Simulation summary

With rev-vdW-DF2//r2SCAN+rVV10, we obtain for the reaction [C2H5O]* + MoCl5 → Cl* + [C2H5O]MoCl4 at a full inhibitor layer of ethanol (bound by EtOH → C2H5O* + H*; 5.1 per nm²) on bare TiSi2 (C54) (001) (1.57 nm² supercell) (remark: not checked against measurements; the slab has a lower form) a ΔE, separated reactants → adsorbed products of -1.35 eV. With RPBE//r2SCAN+rVV10, we obtain for the reaction Ru(tmm)(CO)3 → Ru(tmm)(CO)2* + CO* (Ru(tmm)(CO)3 = tricarbonyl(trimethylenemethane)ruthenium) on H-terminated Ru(0001) with one H atom in every fcc hollow (1.01 nm² supercell) (remark: not checked against measurements) a ΔE, separated reactants → adsorbed products of 1.44 eV. With rev-vdW-DF2//r2SCAN+rVV10, we obtain for the reaction MoF6 → MoF5* + F* at a full inhibitor layer of aniline (bound by aniline → C6H6N* + ½ H2; 2.7 per nm²) on clean tungsten (110) surface (1.48 nm² supercell) (remark: not checked against measurements) a ΔE, separated reactants → adsorbed products of -1.96 eV. With optB88-vdW//r2SCAN+rVV10, we obtain for the reaction Ru(acac)2(CO)2 → Ru(acac)(CO)2* + acac* (Ru(acac)2(CO)2 = bis(acetylacetonato)dicarbonylruthenium) at a full inhibitor layer of aniline (bound by aniline → C6H6N* + ½ H2; 5.4 per nm²), less one molecule per cell, on clean copper (111) surface (1.48 nm² supercell) (remark: not checked against measurements; a product has no bond to the surface, and might desorb; a surface atom is drawn up, over an unknown barrier; the inhibitors move aside, over an unknown barrier) a ΔE, separated reactants → adsorbed products of 1.01 eV.